First-principles data

bare Si0.5Ge0.5(100), with buckled dimers (p(2×2)), surface Si atom (bonded to Si and 2 Ge, and to As of the adsorbate; 0.4 Å below the adsorbate-free surface's top heavy atom) beside reacted AsH3 (split into AsH2 (on Si) and H (on Si)), coverage 0.82 per nm²; PBEsol ΔSCF on r²SCAN+rVV10 geometries (remark: its lab check passed, but had no case like this; one random arrangement of the alloy; other products may be lower); Si 2p3/2 BE (vs. E_vac of the adsorbate-free surface, one-point calibration to experiment) 104.20 eV; Si 2p3/2 relative binding energy (substrate line set to zero) -0.09 eV
amorphous Al2O3 surface at a coverage of 7.2 OH per nm², C atom (bonded to H and 2 C) of intact adsorbed 2,2,6,6-tetramethyl-3,5-heptanedione (enol), adsorbate coverage of 0.45 per nm²; r²SCAN+rVV10 (remark: one small patch, and a learned potential made the glass; the surface is metastable, as it has a lower form); interatomic distance between bonded C and H atoms 1.08 Å; minimum C–C bond length 1.38 Å; d_max(C–C) 1.42 Å; Δz above the uppermost heavy atom of the adsorbate-free surface 1.6 Å